Compound, System, Theory, Remark, Result
CH₃CH₂I(ads) → CH₂CH₂I(ads) + H(ads) on Ru(0001) at a C₂H₅ precoverage of 4.9 nm⁻², 1.02 nm² cell, harmonic transition-state theory on r2SCAN+rVV10//rev-vdW-DF2, "the same calculation in rev-vdW-DF2 missed its lab check on clean surfaces' barriers; the layer has a lower arrangement that the search missed; the barrier may be too high, as the path starts above the reactants' lowest state; the search may have missed a lower arrangement of the layer", log₁₀ of the forward rate constant k_f (s⁻¹) at 200 °C 1.4; log₁₀ of the forward rate constant k_f (s⁻¹) at 300 °C 3.3; log₁₀ of the forward rate constant k_f (s⁻¹) at 400 °C 4.6
dissociation of adsorbed CH₃C(CH₂)CH₃ into CH₃C(CH₂)CH₂* and H* on Al-terminated NiAl(100), -, harmonic transition-state theory on r2SCAN+rVV10//rev-vdW-DF2, the same calculation in rev-vdW-DF2 missed its lab check on barriers, "log₁₀ of the forward rate constant k_f (s⁻¹) at 200 °C 2.3; log₁₀ of the forward rate constant k_f (s⁻¹) at 300 °C 4.0; log₁₀ of the forward rate constant k_f (s⁻¹) at 400 °C 5.3; common logarithm of the rate constant of the back reaction in s⁻¹ per site, at 300 °C and unit coverages 0.0; log10 of the reactive uptake coefficient per gas-surface collision at T = 300 °C 0.0"